{"compound": "free pair of neutral cadmium and lutetium atoms", "system": "most stable electronic state found within the spin-unrestricted approach", "method": "scalar-relativistic r²SCAN", "expectation value of S² (0.9 Å apart)": 3.77, "expectation value of S² (1 Å apart)": 3.77, "expectation value of S² (1.1 Å apart)": 3.77, "expectation value of S² (1.2 Å apart)": 3.77, "expectation value of S² (1.3 Å apart)": 3.75, "expectation value of S² (1.4 Å apart)": 3.75}
{"compound": "an isolated pair of neutral Sc and Sb atoms", "system": "lowest electronic state found, spin-unrestricted", "method": "scalar-relativistic r²SCAN", "expectation value of S² (0.6 Å apart)": 2.01, "expectation value of S² (0.7 Å apart)": 2.01, "expectation value of S² (0.8 Å apart)": 2.01, "expectation value of S² (0.9 Å apart)": 2.00, "expectation value of S² (1 Å apart)": 2.01, "expectation value of S² (1.1 Å apart)": 2.01}
{"compound": "an isolated pair of neutral He and La atoms", "system": "lowest electronic state found, spin-unrestricted", "method": "scalar-relativistic r²SCAN", "expectation value of S² (0.35 Å apart)": 0.78, "expectation value of S² (0.4 Å apart)": 0.97, "expectation value of S² (0.45 Å apart)": 0.99, "expectation value of S² (0.5 Å apart)": 3.75, "expectation value of S² (0.6 Å apart)": 3.76, "expectation value of S² (0.7 Å apart)": 3.76}
{"compound": "an isolated pair of neutral C and Ta atoms", "system": "lowest electronic state found, spin-unrestricted", "method": "scalar-relativistic r²SCAN", "expectation value of S² (1.1 Å apart)": 1.22, "expectation value of S² (1.2 Å apart)": 1.03, "expectation value of S² (1.3 Å apart)": 0.97, "expectation value of S² (1.4 Å apart)": 1.04, "expectation value of S² (1.5 Å apart)": 1.22}